{"formula": "tetragonal RhCu8", "sg": "I4/mmm", "xc": "HSE", "N(E) within ~0.2 eV of EF [states/eV per atom]": 0.284}
{"formula": "tetragonal Y3Zn2Ga", "sg": "P4/mmm", "xc": "r2SCAN+SOC", "N(E) within ~0.2 eV of EF [states/eV per atom]": 0.750}
{"formula": "monoclinic Au4AgIn", "sg": "C2/m", "xc": "GGA-PBEsol", "N(E) within ~0.2 eV of EF [states/eV per atom]": 0.318}
{"formula": "cubic TiFeNiAl", "sg": "F-43m", "case": "(001) plane strained biaxially by +4.5%, remaining dimensions unchanged", "xc": "mBEEF", "N(E) within ~0.2 eV of EF [states/eV per atom]": 0.371, "mean Fermi speed [10⁵ m/s]": 3.692, "spin polarisation near the Fermi level [%]": 78.86, "largest single-site spin moment (m_max) [μB]": 1.391, "strain energy [meV atom⁻¹]": 50.16, "mean in-plane normal stress in the tension-positive convention [GPa]": 13.88}
{"formula": "Rh2Cu3Al3", "sg": "P-62m", "xc": "HSE", "N(E) within ~0.2 eV of EF [states/eV per atom]": 0.220}
{"formula": "trigonal TaRe2MoP4", "sg": "P3m1", "xc": "LDA (VWN)", "N(E) within ~0.2 eV of EF [states/eV per atom]": 0.547}
{"formula": "In2Ga2NSb3", "sg": "P3m1", "case": "+1.2% shear strain between [11-20] and [0001]", "xc": "GGA-PBEsol", "N(E) within ~0.2 eV of EF [states/eV per atom]": 0.196, "strain energy [meV atom⁻¹]": 0.242, "shear stress component [GPa]": 0.248}
{"formula": "rhombohedral BaMg2Pt", "sg": "R3m", "xc": "LDA", "N(E) within ~0.2 eV of EF [states/eV per atom]": 0.611, "mean Fermi speed [10⁵ m/s]": 4.617}